Calculated properties

Formula; Space group; Case; Theory; Average isomer shift relative to InSb [mm/s]
NbSb; No. 63; 121Sb Mössbauer resonance; DFT (r2SCAN); 1.24
LaSb₅O₁₂; No. 166; 121Sb Mössbauer resonance; DFT (r2SCAN); 3.44
Sb₂TeI; No. 166; 121Sb Mössbauer resonance; r2SCAN+rVV10; -4.92
Sr₂Ir₄SnSb₃; No. 115; 121Sb Mössbauer resonance; DFT (r2SCAN); 2.21
La₄Sb₂O; No. 11; 121Sb Mössbauer resonance; r2SCAN+rVV10; 1.31
LaCu₄Sb₃; No. 123; 121Sb Mössbauer resonance; DFT (r2SCAN); 1.41
CoFe3Sb2(PO4)6; R3; 121Sb Mössbauer spectrum; DFT (r2SCAN); -7.46
LaPd6Sb4; P-6m2; 121Sb Mössbauer spectrum; DFT (r2SCAN); 1.05
CsSb₂O₄(PO₄); No. 12; 121Sb Mössbauer resonance; DFT (r2SCAN); 8.53
Sb₂SeS₂; No. 62; 121Sb Mössbauer resonance; r2SCAN+rVV10; -5.92
LaPt₂Sb₂; No. 129; 121Sb Mössbauer resonance; DFT (r2SCAN); 0.88
ordered Hf₁.₅Zr₀.₅CSb; No. 156; 121Sb Mössbauer resonance; DFT (r2SCAN); 0.49